First-principles data

## γ2-Mn5Al8 [R3m]
GAM results
density of electronic states g(E) within roughly 0.4 eV on either side of the Fermi level: 0.552 states/eV per atom
degree of spin polarisation around EF: -30.24 %
maximum spin magnetic moment on a single atom: 3.346 Bohr magnetons

## K₂TlSbCl₆ [R3, #146], neutral vacancy on the K sublattice (VK) (site 1 of 2), 30 atoms per supercell
GGA-PBEsol results
remark: doubtful: the moment doesn't fit the electron count, so bands are partly filled on this k-mesh
net spin magnetization integrated over the cell: 0.556 Bohr magnetons
maximum spin magnetic moment on a single atom: 0.093 Bohr magnetons

## SrCuSF [P4/nmm, #129], substitutional Bi on the S site (BiS), substitution level 1/8
WC results
remark: doubtful: it includes the strain energy of another functional's geometry
energy of substitution: 3.1 eV

## Rb2TlBr3 [Immm], (100) surface, 9.5 Å film
HSE results
electron affinity χ: 1.2 eV

## Sc2AuAl3 [P63/mmc], (10-10) surface, 9.3 Å film
r2SCAN+SOC results
density of electronic states g(E) within roughly 0.2 eV on either side of the Fermi level: 0.817 states/eV per atom

## (0 1 0) InAlBP₃ surface [Imm2, #44], 5.5 Å slab
SevenNet-l3i5+D3(BJ) (machine-learned potential) results
surface energy: 1.0 J m-2

## Ba₃NiN₂O [P4/mmm, #123], neutral vacancy on the Ba sublattice (VBa) (6-fold site), 28-atom cell, chemical potentials of the pure elements
r²SCAN results
formation enthalpy: 4.0 eV

## Zr₃O [P6₃22, #182], substitutional Sc on the Zr site (ScZr), substitution level 1/18
GGA-PBEsol results
energy of substitution: -0.1 eV

## Ag₃BiTe₄ [C2/m, #12], neutral Ag-on-Te antisite (AgTe) (next to 5 Ag and 1 Bi), 24-atom cell, chemical potentials of the pure elements
r²SCAN results
formation enthalpy: 1.1 eV

## (112̄0) ZrNb₃Al₂C₂ surface [P3m1, #156], 6.3 Å slab
GGA-PBEsol results
surface energy: 2.6 J m-2

## ScZr4Cu [P4/mmm], (110) surface, 8.9 Å film
r2SCAN+SOC results
remark: doubtful: it includes the strain energy of another functional's geometry
surface energy: 1.5 J m-2

## (1 0 0) praseodymium oxytelluride surface [I4/mmm, #139], 4.0 Å slab
r²SCAN results
ionization potential (IP): 3.8 eV

## NiBiF5 [C2/c], Cl substituting for F (site 1 of 3), 1 in 20
LDA+U results
remark: not the ground state
net spin magnetization integrated over the cell: 8 Bohr magnetons
maximum spin magnetic moment on a single atom: 1.772 Bohr magnetons

## Mg₃La₄Ag [P4/mmm, #123], neutral vacancy on the La sublattice (VLa) (8-fold site), 32 atoms per supercell
r²SCAN results
density of electronic states g(E) within roughly 0.4 eV on either side of the Fermi level: 1.039 states/eV per atom

## NbW₃S₃Se₅ [P3m1, #156], substitutional Cl on the S site (ClS) (site 1 of 3), substitution level 1/9
r2SCAN+D3(BJ) results
unit cell dimension a: 3.291 Å
c: 25.25 Å
⟨d⟩ from the doped site to its 3 NNs: 2.521 Å
ΔV/V (per-atom volumes): -0.565 %

## Bi₅SbSe₂Te₇ [P1, #1], neutral interstitial Bi (Biᵢ), 30 atoms per supercell
r2SCAN+rVV10 results
theoretical energy separation between the highest filled and lowest empty states: 0.000 eV

## CsSiTe₃ [Cc, #9], substitutional Bi on the Si site (BiSi) (site 1 of 2), substitution level 1/8
r2SCAN+rVV10 results
theoretical maximum gap around the Fermi energy: 0.641 eV
theoretical energy separation between the highest filled and lowest empty states: 0.000 eV

## ZrSe2I2, As substituting for Se (site 1 of 2) in a sheet, 1 in 12
WC results
theoretical energy separation between the highest filled and lowest empty states: 0.273 eV

## kesterite CZTSe [I4̄, #82], substitutional Mo on the Sn site (MoSn), substitution level 1/4
r2SCANh results
theoretical maximum gap around the Fermi energy: 0.961 eV
theoretical energy separation between the highest filled and lowest empty states: 0.961 eV
net spin magnetization integrated over the cell: 2 Bohr magnetons
maximum spin magnetic moment on a single atom: 1.685 Bohr magnetons
measured: undoped Cu2ZnSnSe4 (kesterite, I-4): band gap = 1.0 eV (approximate value)

## ScSbSe₃ [R3m, #160], isolated sheet, layer number N = 1
rev-vdW-DF2 results
remark: doubtful
electron affinity χ: 5.3 eV

## Sc₃InAl₄N₈ [Cm, #8], neutral vacancy on the Sc sublattice (VSc) (site 1 of 3), 32 atoms per supercell
r²SCAN results
average outward displacement of the defect's nearest neighbors: 0.144 Å
largest displacement magnitude among host-lattice atoms: 0.175 Å

## RhZnSb [F4̄3m, #216], substitutional Bi on the Sb site (BiSb), substitution level 1/8
LDA results
remark: doubtful: it includes the strain energy of another functional's geometry
energy of substitution: 0.6 eV

## Co₃PdNi₆ [P2₁/m, #11]
GGA-PBEsol results
unit cell dimension a: 7.860 Å
lattice constant b: 3.496 Å
c: 7.904 Å
volumetric mass density: 9.715 g/cc
mean nearest-neighbour distance: 2.413 Å
lattice angle β of the conventional cell: 90.31 degrees

## Cs₄BeP₂ [R3̄m, #166], neutral vacancy on the Cs sublattice (VCs) (16-fold site), 28 atoms per supercell
r²SCAN results
average outward displacement of the defect's nearest neighbors: -0.055 Å
largest displacement magnitude among host-lattice atoms: 0.294 Å